First-principles data

1. monoclinic HfO₂, B at the Hf position, -1 charge state, B relaxes to an interstitial-like position next to the vacated site: DFT-PBEsol distance r(B–Hf) to the nearest Hf (counting atoms neighbouring B or its initial position) 2.53 Å, B–Hf stretching force constant for the nearest Hf among the neighbors of B and of its initial site 7.5 eV/Å², B–O distance (4th nearest O among the neighbors of B and of its original site) 2.58 Å, longitudinal spring constant between boron and its 4th nearest oxygen atom among the neighbors of its relaxed and initial positions -0.9 eV/Å², B–O distance (5th nearest O among the neighbors of B and of its original site) 3.10 Å, longitudinal spring constant between boron and its 5th nearest oxygen atom among the neighbors of its relaxed and initial positions -0.9 eV/Å²